compound  symmetry  method  compression modulus [GPa]
NbIr2  I41/amd  r2SCAN  309
CsZn4(BO3)(PO4)2  P21/m  r2SCAN  49
CsMn4Cl9  I41/a  r2SCAN+U+rVV10  23
monoclinic ErS2  No. 14  r2SCAN  90